DFT results

Task: estimate the MACE-MPA-0 (machine-learned potential) result for a two-dimensional crystal of ordered W0.5Mo0.5Te2 (space group Pmn2_1, #31) (2-layer slab) (remark: doubtful: it includes the strain energy of another functional's geometry).
Answer: cleavage energy E_cl -0.11 J m⁻²

Q: What does r²SCAN give for Zr5C2N3 (space group R-3m)?
A: The DOS within ~0.4 eV of E_F is 0.242 states/eV per atom.